Computed values

With ωB97M-V/C-PCM//B3LYP-D4, we obtain for the Si-N cleavage reaction in silicon nitride wet etching by aqueous OH⁻ (model cluster Si(NH2)2F-NHSiH3) (6 extra explicit H2O, [etchant] = 1 M, associative pathway) (remark: this method missed its lab check; ωB97M-V's Si-N barriers are far below those from measured etch rates) a Gibbs free energy barrier at 25 °C (largest rise from the reactants or any preceding minimum) of 47.6 kJ mol⁻¹ and a log10(k_Eyring/s⁻¹) per bond at 25 °C with 1 mol/L etchant of 4.5.

With r2SCAN-D4/SMD//B3LYP-D4, we obtain for the aqueous cleavage of the Si-C bond of SiF3-CF3 (a cluster model of a low-k film, as made or after a plasma) by HF2⁻ (3 further explicit waters, etchant at 1 mol/L, associative path) (remark: this method missed its lab check) a Gibbs free energy barrier at 25 °C (largest rise from the reactants or any preceding minimum) of 103.8 kJ mol⁻¹ and a log10(k_Eyring/s⁻¹) per bond at 25 °C with 1 mol/L etchant of -5.4.

With ωB97M-V/C-PCM//B3LYP-D4, we obtain for the aqueous oxidation of the Si-H bond of SiH(SiH3)2-H (a cluster model of silicon) by HO2⁻ (no further explicit waters, etchant at 1 mol/L, multistep oxidation) (remark: this method missed its lab check; probably too high, as this functional overestimates saddles with a long O-O bond; with so few waters the barrier may be far off) a Gibbs free energy barrier at 25 °C (largest rise from the reactants or any preceding minimum) of 65.2 kJ mol⁻¹ and a log10(k_Eyring/s⁻¹) per bond at 25 °C with 1 mol/L etchant of 1.4.

Calculations on the Si-N cleavage reaction in silicon nitride wet etching by aqueous HF2⁻ (model cluster SiF3-NHSiH3) (2 extra explicit H2O, [etchant] = 1 M, associative alternative to the lowest pathway found) with ωB97M-V/SMD//B3LYP-D4 (remark: this method missed its lab check; ωB97M-V's Si-N barriers are far below those from measured etch rates) yield a Gibbs free energy barrier at 25 °C (largest rise from the reactants or any preceding minimum) of 30.1 kJ mol⁻¹.

With r2SCAN-D4/SMD//B3LYP-D4, we obtain for aqueous Si-Ge scission with HF2⁻ as the etching species (Si(GeH3)(OH)2-GeH3 cluster for SiGe) (2 extra explicit H2O, [etchant] = 1 M, associative pathway) (remark: this method missed its lab check; ωB97M-V's barriers for Ge and SiGe are far above those from measured etch rates) a Gibbs free energy barrier at 25 °C (largest rise from the reactants or any preceding minimum) of 45.0 kJ mol⁻¹ and a log10(k_Eyring/s⁻¹) per bond at 25 °C with 1 mol/L etchant of 4.9.

With r2SCAN-D4/SMD//B3LYP-D4, we obtain for the oxidation of the Ga–Sb bond in the GaSb cluster model Ga(OH)2(H2O)-SbH2 by Br2 in aqueous solution (explicit solvation by 3 further H2O, 1 mol/L etchant, a pathway other than the lowest identified, oxidation proceeding in one step) (remark: this method missed its lab check; the metal has fewer neighbors than in many solids, so may react far more easily than its film; the metal may hold too few waters; ωB97M-V's barriers on metals are below measured ones) a Gibbs free energy barrier at 25 °C (largest rise from the reactants or any preceding minimum) of 0.0 kJ mol⁻¹.

With ωB97M-V/SMD//B3LYP-D4, we obtain for the aqueous cleavage of the Ge-Ge bond of Ge(OH)3-GeH3 (a cluster model of germanium) by NH2O⁻ (3 further explicit waters, etchant at 1 mol/L, associative path) (remark: this method missed its lab check; ωB97M-V's barriers for Ge and SiGe are far above those from measured etch rates) a Gibbs free energy barrier at 25 °C (largest rise from the reactants or any preceding minimum) of 84.3 kJ mol⁻¹, a log10(k_Eyring/s⁻¹) per bond at 25 °C with 1 mol/L etchant of -2.0 and a log10 k_Eyring (second order, per bond, k in L mol⁻¹ s⁻¹, dilute limit, 25 °C) of -1.1.

With PBE0-D3(BJ)/SMD//B3LYP-D4, we obtain for the aqueous oxidation of the Si-H bond of Si-H at a corner of a ten-atom cage cut from silicon and capped with H, as on a (111) face (a cluster model of silicon) by ClO⁻ (explicit solvation by 3 further H2O, 1 mol/L etchant, a pathway other than the lowest identified, oxidation proceeding in one step) (remark: this method missed its lab check; only the oxidant's O transfer was searched, and its Cl transfer may be much faster) a Gibbs free energy barrier at 25 °C (largest rise from the reactants or any preceding minimum) of 81.3 kJ mol⁻¹.

Calculations on the acid hydrolysis of the Si-O bond in Si(OH)3-OH by aqueous H3O⁺ (+1 explicit H2O, [etchant] = 1 M, associative route) with ωB97M-V/C-PCM//B3LYP-D4 (remark: this method missed its lab check; with so few waters the barrier may be far off) yield a Gibbs free energy barrier at 25 °C (largest rise from the reactants or any preceding minimum) of 48.5 kJ mol⁻¹ and a log10(k_Eyring/s⁻¹) per bond at 25 °C with 1 mol/L etchant of 4.3.

Calculations on the aqueous cleavage of the Hf-N bond of HfF3-NH2 (a cluster model of the oxidised surface of a nitride of Hf) by H2O2 (keeping its O-O bond) (3 further explicit waters, etchant at 1 mol/L, a path on which the metal first binds the new group) with PBE0-D3(BJ)/SMD//B3LYP-D4 (remark: this method missed its lab check; the metal has fewer neighbors than in many solids, so may react far more easily than its film; the metal may hold too few waters; ωB97M-V's barriers on metals are below measured ones) yield a Gibbs free energy barrier at 25 °C (largest rise from the reactants or any preceding minimum) of 51.6 kJ mol⁻¹ and a log10(k_Eyring/s⁻¹) per bond at 25 °C with 1 mol/L etchant of 3.8.

Calculations on the aqueous cleavage of the Ge-Se bond of GeH2(OH)-SeGeH3 (a cluster model of GeSe) by acid hydrolysis with H3O⁺ (3 further explicit waters, etchant at 1 mol/L, an alternative to the lowest path found, associative path) with LC-ωPBE-D3(BJ)/SMD//B3LYP-D4 (remark: this method missed its lab check; a structure keeps a stray imaginary mode; probably too high, as the hydronium must stay beside the bond) yield a Gibbs free energy barrier at 25 °C (largest rise from the reactants or any preceding minimum) of 102.7 kJ mol⁻¹.

Calculations on the aqueous oxidation of the Si-Si bond of Si(OH)3-Si(GeH3)3 (a cluster model of SiGe) by H2O2 (3 further explicit waters, etchant at 1 mol/L, multistep oxidation) with PBE0-D3(BJ)/SMD//B3LYP-D4 (remark: this method missed its lab check) yield a Gibbs free energy barrier at 25 °C (largest rise from the reactants or any preceding minimum) of 83.0 kJ mol⁻¹ and a log10(k_Eyring/s⁻¹) per bond at 25 °C with 1 mol/L etchant of -1.7.